Q: What does ωB97M-V//ωB97X-D3(BJ) give for the gas-phase dissociation SiMe2(OSiH3)⁻ → SiMe(OSiH3)⁻ + CH3 (remark: not checked against measurements)?
A: The dissociation energy at 0 K is 3.19 eV.

Q: What does ωB97M-V//ωB97X-D3(BJ) give for the gas-phase dissociation WOF4(NHMe2)⁺ (in loosely held pieces) → WF4(NHMe2)⁺ + O (remark: not checked against measurements)?
A: The dissociation energy at 0 K is 5.13 eV.

Task: estimate the ωB97M-V//ωB97X-D3(BJ) result for the gas-phase dissociation Zr(iPr)Cl3⁻ → ZrCl3⁻ + iPr (remark: not checked against measurements; a ground state's spin is unsure).
Answer: dissociation energy at 0 K 2.47 eV

Q: What does ωB97M-V//ωB97X-D3(BJ) give for the gas-phase dissociation WEtF5⁻ → WEtF4 + F⁻ (remark: not checked against measurements)?
A: The dissociation energy at 0 K is 3.72 eV.

Task: estimate the ωB97M-V//ωB97X-D3(BJ) result for the gas-phase dissociation SnH3(OSiMe3)⁻ → SnH3⁻ + OSiMe3 (remark: not checked against measurements).
Answer: dissociation energy at 0 K 2.30 eV

Q: What does ωB97M-V//ωB97X-D3(BJ) give for the gas-phase dissociation InMeF(dmp)⁺ → InMe(dmp)⁺ + F (dmp: 3-dimethylaminopropyl) (remark: not checked against measurements)?
A: The dissociation energy at 0 K is 2.66 eV.

Q: What does ωB97M-V//ωB97X-D3(BJ) give for the gas-phase dissociation W(CO)(NO)⁻ → W(CO) + NO⁻ (remark: not checked against measurements; unsure, as CCSD(T) disagrees; spin-contaminated; a ground state's spin is unsure)?
A: The dissociation energy at 0 K is 4.82 eV.

Q: What does ωB97M-V//ωB97X-D3(BJ) give for the gas-phase dissociation CoCl2(PMe3)⁺ → CoCl2⁺ + PMe3 (remark: not checked against measurements)?
A: The dissociation energy at 0 K is 3.92 eV.